DFT results

crystal	space group	method	result
Mn1 Ru2 V1	P4/mmm	r²SCAN	V 3d orbital occupancy per atom 3.8; DOS-weighted average of E − EF over occupied V 3d states -2.76 eV; Mn 3d orbital occupancy per atom 5.5; DOS-weighted average of E − EF over occupied Mn 3d states -3.05 eV; Ru 4d orbital occupancy per atom 7.4; DOS-weighted average of E − EF over occupied Ru 4d states -3.15 eV
Ca4 Ga2 Sn5	P2/m	r²SCAN	reflectivity (450 nm) 51 %; reflectivity (550 nm) 54 %; reflectivity (633 nm) 52 %; reflectivity (650 nm) 51 %
Ga1 O3 Sb1	Cc	r²SCAN	VB1–VB2 splitting 0.54 eV
B1 Pd2 Pt4 Y2	I4/mmm	r²SCAN	average interband contribution to Im(ε) in the 800–2500 nm range 31
Cu1 La1 Si1	Immm	r²SCAN	unscreened Drude plasma energy 2.20 eV; lowest of the three principal unscreened plasma energies 1.81 eV; lowest plasmon energy 13.22 eV; αs (opaque sample) 51 %; fraction of daylight transmitted by a 10-nm-thick film 28 %; spectral width of the indefinite-permittivity range 0.00 eV
Br2 Cl6 Zr1	C2/c	r²SCAN + spin-orbit coupling	SOC-induced valence-band spin splitting 0.00 meV; spin-splitting parameter α of the valence band 0.00 eV Å; spin-orbit-induced spin splitting in the conduction band 0.00 meV; spin-splitting coefficient α for conduction electrons 0.00 eV Å
Ca1 Cl12 Mn5	C2/m	r²SCAN+U+rVV10	saturation magnetic polarisation Js 0.14 T
Ac1 Ag1 Cr2 O8	P-3m1	r²SCAN	formation energy from the elements -2.11 eV per atom
Co2 K3 O6 Pa1	C2/m	HSE06	largest magnitude of the magnetisation integrated over one Co-centred atomic sphere 2.65 μB
Sn3 Sr3 Zn1	C2/m	r²SCAN	main component Vzz of the EFG tensor at Zn -1.88 ×10²¹ V/m²; asymmetry parameter of the electric field gradient at Zn 0.38; magnitude of CQ(Zn) 5.55 MHz; position of the highest-frequency peak in the zinc NQR spectrum 1.62 MHz
Al1 Ge1 H1 Sr1	P3m1	r²SCAN	rigidity modulus 43.6 GPa; modulus of elasticity 103 GPa; Poisson's ratio 0.18; mass per unit volume 4.02 g/cm3; bulk modulus of elasticity 50.2 GPa; universal elastic anisotropy index 0.84
CrB-type YGe	Cmcm	r²SCAN	main component Vzz of the EFG tensor at Y 1.62 ×10²¹ V/m²; asymmetry parameter of the electric field gradient at Y 0.93; main component Vzz of the EFG tensor at Ge -9.94 ×10²¹ V/m²; asymmetry parameter of the electric field gradient at Ge 0.10; magnitude of CQ(Ge) 47.1 MHz; position of the highest-frequency peak in the germanium NQR spectrum 7.84 MHz